Computed values

compound, symmetry, system, method, remark, result
orthorhombic Mg3 O5 Zn2, Immm, -, r2SCAN meta-GGA, doubtful: it includes the strain energy of another functional's geometry, enthalpy of formation -2.45 eV atom⁻¹
trigonal Ge2 Sc2 Te5, P-3m1, "I dopant on a Te site (next to 3 Sc), site fraction 1/20", DFT-LDA, doubtful, M_tot per cell 0.001 Bohr magnetons; max. atomic spin moment m_s 0.000 Bohr magnetons
orthorhombic Si6 Ta2 Zr1, C222, -, MACE-MPA-0 (machine-learned potential), -, wavenumber of the lowest-lying optical phonon at the Brillouin zone centre (negative if imaginary) 115.8 1/cm
orthorhombic As1 Ge1 Se1, Pnna, "two-dimensional (2D) nanosheet, 1L nanosheet", r2SCAN meta-GGA, -, ionization potential 5.92 eV
cotunnite-type calcium dihydride, -, "(010) face, 3.6 Å slab", HSE06@PBE, -, computed electronic band gap 4.85 eV
rhombohedral Ge1 Si1, R-3m, "(11-20) face, 7.9 Å thick hydrogen-passivated film", DFT (PBEsol), -, γ (relative to bulk and molecular H2) 0.249 J/m2
cubic H6 Mg2 Os1, Fm-3m, "(111) face, 15.3 Å slab", SCAN, -, ionization potential 5.33 eV
LaPt2GeSi, -, "(010) film, about 11 Å thick ({100} on the underlying tetragonal axes)", DFT (PBE), -, computed electronic band gap 0.00 eV
trigonal In1 N3 Sc1 Y1, P3m1, "(11-20) face, 6.7 Å slab", DFT (PBE), -, mean NN distance 2.151 Å; height difference between the highest and lowest nuclei in the film 5.147 Å; shortest interatomic contact 2.058 Å
CdZnCl2Br2, Cm, "sheet, 1 layer", PBE+rVV10L, -, ionization potential 7.19 eV
Rh, -, "(110) film, about 13 Å thick", DFT (PBEsol), -, cell parameter a 2.672 Å; cell length b 3.779 Å; mean NN distance 2.613 Å; out-of-plane distance between the outermost atoms 11.80 Å
tetragonal Al2 Co1 Ni1, P4/mmm, "(110) face, 8.2 Å slab", DFT (PBE), -, magnetic moment per atom 0.05 μ_B/atom
CoPdSi2, P21, "(100) surface, 9.2 Å film", DFT (PBEsol), -, E_vac − E_F 4.68 eV
orthorhombic Ge1 Si15, Amm2, "In dopant on a Si site (site 4 of 8), site fraction 1/30", r2SCAN meta-GGA, doubtful, M_tot per cell 0.169 Bohr magnetons; max. atomic spin moment m_s 0.026 Bohr magnetons
monoclinic Al1 Bi1 Co2, P21, "(001) face, 10.0 Å slab", DFT (PBE), -, E_surf 0.75 J/m2
rhombohedral S1 Te1 Zn2, R3m, "(11-20) face, 4.1 Å slab", PBE+D3, doubtful: it includes the strain energy of another functional's geometry, E_surf 0.43 J/m2
rhombohedral Ge1 Mg5, R32, "(10-10) face, 6.3 Å slab", DFT (PBEsol), -, E_vac − E_F 3.76 eV
trigonal Be1 S1 Se2 Zn2, P3m1, "(11-20) face, 9.5 Å slab", r2SCAN+D4, -, conduction band minimum below the vacuum level 3.22 eV
monoclinic C1 Ge2 Si3, Cm, "As dopant on a C site (site 2 of 2), site fraction 1/6", DFT (PBEsol), -, electronic DOS in a window of about ±0.4 eV centered on the Fermi energy 0.112 states/eV per atom
monoclinic As2 N5 P1, Cm, -, DFT (PBEsol), -, volumetric mass density 4.914 g cm⁻³; mean NN distance 1.768 Å; cell parameter a 14.21 Å; cell length b 2.760 Å; cell parameter along the c axis 4.547 Å; conventional-cell β 108.1 degrees
orthorhombic In1 Ni2 Sb1, Pmn21, -, DFT (PBE), -, volume 17.1 Å³ per atom
orthorhombic As1 Ga3 P2, Imm2, "(010) face, 17.8 Å slab", DFT (PBE), -, E_surf 0.74 J/m2
tetragonal Co2 Fe1 Ni1, P4/mmm, "(110) face, 3.5 Å slab", SevenNet-l3i5 (machine-learned potential), -, E_surf 1.63 J/m2
monoclinic Al5 As3 P1 Sb1, Cm, "(010) face, 4.1 Å slab", r2SCAN+D3(BJ), -, conduction band minimum below the vacuum level 3.62 eV